With PBEsol (partly with r²SCAN force constants) + T-matrix and Boltzmann transport, we obtain for Ni on Si's site in 3C-SiC [F-43m] (charge -1, 3 unpaired electrons, no free-carrier scattering, 1e20 defects/cm³) (remark: the same calculation in r2SCAN missed its lab check on dopants that give free carriers; the defect's scattering is probably a little low; leaves out scattering by the defect's spin or reorientation; may not be converged in the phonon mesh; from a small supercell, whose images affect the defect strongly) a lattice thermal conductivity at 300 K (with only the defect's force-constant change) of 324 W/(m K).
With HSE06 (partly with r²SCAN force constants) + T-matrix and Boltzmann transport, we obtain for a Si substitutional on As in zinc-blende GaAs [F-43m, #216] (N_defect = 1e20 cm^-3, charge state -1, free-carrier scattering omitted) (remark: the same calculation in r2SCAN missed its lab check on dopants that give free carriers; the defect's scattering is probably a little low) a lattice thermal conductivity at 300 K (with only the defect's force-constant change) of 43.3 W/(m K).
Calculations on a Co substitutional on B in zinc-blende BAs (charge state -1, 3 unpaired electrons, free-carrier scattering neglected, defect concentration 1 × 10²⁰ cm⁻³) with r²SCAN + T-matrix and Boltzmann transport (remark: this method missed its lab check on dopants that give free carriers; leaves out scattering by the defect's spin or reorientation) yield a lattice thermal conductivity at 300 K (with only the defect's mass change) of 303 W/(m K) and a lattice thermal conductivity at 300 K (with only the defect's force-constant change) of 209 W/(m K).
Calculations on an As substitutional on O in corundum (Al2O3) (defect charge -1, conc. 1E20 cm-3, w/o free-carrier scattering, directional avg.) with PBEsol (partly with r²SCAN force constants) + T-matrix and Boltzmann transport (remark: the same calculation in r2SCAN missed its lab check on dopants that give free carriers; the defect's scattering is probably a little low) yield a lattice thermal conductivity at 300 K (free paths limited by boundaries to 20 nm) of 9.41 W/(m K), a lattice thermal conductivity at 300 K (free paths limited by boundaries to 100 nm) of 13.8 W/(m K) and a lattice thermal conductivity at 300 K (free paths limited by boundaries to 1000 nm) of 19.5 W/(m K).
With r²SCAN + T-matrix and Boltzmann transport, we obtain for Cr on Ge's site in zinc-blende GeSi [F-43m] (ordered model, neutral, 2 unpaired electrons) (remark: this method missed its lab check; leaves out scattering by the defect's spin or reorientation; the real, disordered material conducts heat much less well) a lattice thermal conductivity at 300 K (1e17 defects/cm³) of 127 W/(m K), a lattice thermal conductivity at 300 K (1e18 defects/cm³) of 125 W/(m K), a lattice thermal conductivity at 300 K (1e19 defects/cm³) of 106 W/(m K), a lattice thermal conductivity at 300 K (1e20 defects/cm³) of 55.8 W/(m K) and a lattice thermal conductivity at 300 K (1e21 defects/cm³) of 20.1 W/(m K).
With PBEsol (partly with r²SCAN force constants) + T-matrix and Boltzmann transport, we obtain for Bi on Si's site in diamond cubic Si [Fd-3m] (charge +1, no free-carrier scattering, 1e20 defects/cm³) (remark: the same calculation in r2SCAN missed its lab check on dopants that give free carriers; from a small supercell, whose images affect the defect strongly) a lattice thermal conductivity at 300 K (free paths limited by boundaries to 20 nm) of 12.1 W/(m K), a lattice thermal conductivity at 300 K (free paths limited by boundaries to 100 nm) of 22.5 W/(m K) and a lattice thermal conductivity at 300 K (free paths limited by boundaries to 1000 nm) of 32.1 W/(m K).
With PBEsol (partly with r²SCAN force constants) + T-matrix and Boltzmann transport, we obtain for P on In's site in ZnInGaO4 [R3m] (ordered model, charge +2, no free-carrier scattering, averaged over directions) (remark: the same calculation in r2SCAN missed its lab check on dopants that give free carriers; the defect's scattering is probably a little low; the real, disordered material conducts heat much less well) a lattice thermal conductivity at 300 K (1e17 defects/cm³) of 23.2 W/(m K), a lattice thermal conductivity at 300 K (1e18 defects/cm³) of 23.1 W/(m K), a lattice thermal conductivity at 300 K (1e19 defects/cm³) of 22.5 W/(m K), a lattice thermal conductivity at 300 K (1e20 defects/cm³) of 18.9 W/(m K) and a lattice thermal conductivity at 300 K (1e21 defects/cm³) of 10.8 W/(m K).
Calculations on a F interstitial defect in wurtzite GaN (defect charge -1, conc. 1E20 cm-3, w/o free-carrier scattering, directional avg.) with r²SCAN + T-matrix and Boltzmann transport (remark: this method missed its lab check on dopants that give free carriers; the defect's scattering is probably a little low) yield a lattice thermal conductivity at 300 K (free paths limited by boundaries to 20 nm) of 18.4 W/(m K), a lattice thermal conductivity at 300 K (free paths limited by boundaries to 100 nm) of 45.5 W/(m K) and a lattice thermal conductivity at 300 K (free paths limited by boundaries to 1000 nm) of 95.1 W/(m K).
With PBEsol (partly with r²SCAN force constants) + T-matrix and Boltzmann transport, we obtain for a Se substitutional on O in beta-Ga2O3 (three-coordinate oxygen site adjoining two Ga-centered octahedra, 1 × 10^20 neutral defects per cm³, a > c > b setting) (remark: the same calculation in r2SCAN missed its lab check) a lattice thermal conductivity at 300 K (along a) of 11.5 W/(m K), a lattice thermal conductivity at 300 K (along b) of 18.0 W/(m K) and a lattice thermal conductivity at 300 K (perpendicular to a and b) of 15.0 W/(m K).
Calculations on a Sr substitutional on In in bixbyite In2O3 (In(S6) site, q = -1, without phonon-carrier scattering, n_def = 1e20 cm⁻³) with PBEsol (partly with r²SCAN force constants) + T-matrix and Boltzmann transport (remark: the same calculation in r2SCAN missed its lab check on dopants that give free carriers; the defect's scattering is probably a little low) yield a lattice thermal conductivity at 300 K (free paths limited by boundaries to 20 nm) of 3.42 W/(m K), a lattice thermal conductivity at 300 K (free paths limited by boundaries to 100 nm) of 5.55 W/(m K) and a lattice thermal conductivity at 300 K (free paths limited by boundaries to 1000 nm) of 9.26 W/(m K).